Simulation summary

## otherwise bare GaN(101̄0) slab with adsorbed ethanethiol, coverage 1.01 per nm², reacted: split into C2H5S (on Ga) and H (on N), 1 S-H bond opened
rev-vdW-DF2//r²SCAN+rVV10 results
remark: not checked against measurements; other products may be lower
adsorption energy with surface reaction, referenced to the gas-phase molecule (exothermic negative): -2.59 eV

## 4H-SiC(0001), with one OH on each top Si atom, after replacing 3.1 OH per nm² by Cl, 0.98 nm² cell
rev-vdW-DF2//r²SCAN+rVV10 results
remark: on the hexagonally stacked one of this polytype's two terraces; r2SCAN+rVV10 missed its lab check on level shifts; the starting surface has a lower form
ΔE_vac vs. the unmodified surface (referenced to the potential deep in the slab): 0.37 eV

## zinc-blende SiGe (F-43m), interstitial H next to interstitial O, an ordered alloy, charge +1, C1 symmetry, local vibrational mode: the 3rd highest of 5 found about its light atoms
DFT-r2SCAN results
remark: further local modes may be missing
harmonic frequency ω: 754 1/cm
harmonic wavenumber for a supercell of 64 lattice sites with single-k-point sampling: 752 1/cm
harmonic LVM frequency ω after D-for-H substitution at the defect: 723 1/cm
¹⁸O-labelled mode wavenumber in the harmonic approximation (label replacing the ¹⁶O of the defect): 723 1/cm
ω_harm (²⁸Si → ³⁰Si at one Si 1.72 Å from defect O): 748 1/cm

## a-SiO₂ slab with 4.1 surface OH per nm², reaction O-[C5H13O2Si]* + Ru(EtCp)(dmpd) → O-Ru(EtCp)* + [C5H13O2Si]dmpd (Ru(EtCp)(dmpd) = (2,4-dimethylpentadienyl)(ethylcyclopentadienyl)ruthenium) at a full inhibitor layer of trimethoxy(propyl)silane (bound by Si(nPr)(OMe)3 + H* → SiC5H13O2* + CH4O; 2.8 per nm²), less one molecule per cell,, 1.45 nm² cell
rev-vdW-DF2//r²SCAN+rVV10 results
remark: not checked against measurements; one patch of a glass that a learned potential made; the slab has a lower form
ΔE, separated reactants → adsorbed products: 2.13 eV

## transition state in the aqueous cleavage of the Sn-O bond of Sn(OH)3-OSn(OH)3 (a cluster model of SnO2) by water, no further explicit waters, etchant at 1 mol/L, hydrolysis; at this point: Sn-O breaks
ωB97M-V/SMD//B3LYP-D4 results
Wiberg bond order between the central Sn and the leaving O: 0.06
charge of the central Sn in Knizia's intrinsic atomic orbital scheme: 2.01 e
net atomic charge of the leaving O from IAO population analysis: -0.89 e

## gas-phase reaction GaH2(OEt) → GaH3 + MeCHO
PBE0-D3(BJ) results
transition-state imaginary wavenumber (magnitude): 461 1/cm
transition-state C-H bond length (bond being broken): 1.840 angstrom
transition-state Ga-O bond length (bond being broken): 2.065 angstrom
forming Ga-H bond length in the transition state: 1.646 angstrom

## bare Ru(0001) surface, MoO2Cl2 adsorbed on a full inhibitor layer of ethanol (bound by EtOH → C2H5O* + ½ H2; 5.7 per nm²), less one molecule per cell,, 1.57 nm² cell
transition-state theory on optB88-vdW//r²SCAN+rVV10 results
remark: not checked against measurements; it binds more strongly between the inhibitors; the adsorbed precursor is ionized, so this holds only at about one per cell; with estimated vibrations
activation energy for molecular desorption from the Arrhenius equation at 400 °C: 0.61 eV
log10 of the rate coefficient for molecular desorption in s⁻¹ at 250 °C: 10.5
log10 of the rate coefficient for molecular desorption in s⁻¹ at 400 °C: 11.8
log10 of the rate coefficient for molecular desorption in s⁻¹ at 550 °C: 12.7

## ordered Hf₀.₅Zr₀.₅O₂ (P2₁), As substitutional on O, an ordered alloy, on the 2a site with 2 Zr + 1 Hf + 1 O neighbours at a mean 2.21 Å
DD-RSH-CAM results
d_min(As–O), q = +1: 1.87 angstrom
distance of the As atom from the lattice site, charge +1: 0.74 angstrom
d_min(As–Zr), q = -1: 2.43 angstrom
distance of the As atom from the lattice site, charge -1: 0.62 angstrom

## (1̄11)-oriented monoclinic HfO₂ after surface hydroxylation (2.3 × 10¹⁴ terminal and 2.3 × 10¹⁴ bridging OH groups/cm²), O atom (in C9H21HfO3; bonded to C and Hf, and to Hf of the surface; one of 2 alike) of the adsorbed product of the step O-H* + Hf(OiPr)4 → O-Hf(OiPr)3* + iPrOH, coverage 0.76 per nm²
HSE06 ΔSCF on r²SCAN+rVV10 geometries results
remark: its lab check passed, but had no case like this; the product may have lower forms
O 1s BE (vs. E_vac of the adsorbate-free surface, one-point calibration to experiment): 536.62 eV
O 1s core-level shift with respect to the substrate line: 1.43 eV

## Au (Fm-3m), In on Au's site
LAK + defect scattering theory results
Δρ0/c in the dilute limit: 1.19 μΩ cm per at.%

## gas-phase dissociative electron attachment e⁻ + Zr(CH2tBu)Cl3 → ZrCl3⁻ + CH2tBu
ωB97M-V//ωB97X-D3(BJ) results
remark: not checked against measurements; a ground state's spin is unsure
0 K thermochemical threshold energy: 1.48 eV

## gas-phase dissociative ionization e⁻ + SiCpCl → SiCp⁺ + Cl + 2 e⁻
B2GP-PLYP-D3(BJ)//ωB97X-D3(BJ) results
remark: not checked against measurements
0 K thermochemical threshold energy: 9.44 eV